Calculated properties

Compound; Symmetry; Case; Functional; Calculated lowest direct bandgap [eV]
trigonal PbZn3S4; P3m1, #156; fixed CdZn3S4 cell; PW91; 1.504